Computed values

## SrB6 (space group Pm-3m)
GGA-PBE results
crystallographic density D_x: 3.42 g/cc
energy relative to competing phases: -229 meV per atom
cohesive energy (E_coh): 6.04 eV/atom
density of states at the Fermi level: 0.02 per eV per atom
experiment: density = 3.39 g/cm³ (288 K)

## orthorhombic dilithium molybdate (Li2MoO4) (space group No. 63)
GGA-PBE results
crystallographic density D_x: 3.37 g/cc
energy relative to competing phases: 75 meV per atom
cohesive energy (E_coh): 5.28 eV/atom
experiment: Li2MoO4 (R-3): density = 3.03 g/cm³ (single crystal)

## cubic LiScIn2Cl6 (space group No. 225)
r²SCAN+rVV10 results
crystallographic density D_x: 3.36 g/cc
energy relative to competing phases: 5 meV per atom
cohesive energy (E_coh): 3.74 eV/atom

## molybdic oxide-II
r²SCAN+D4 results
crystallographic density D_x: 4.76 g/cc
energy relative to competing phases: 26 meV per atom
experiment: MoO3 (Pnma): density = 4.7 g/cm³ (given as relative density)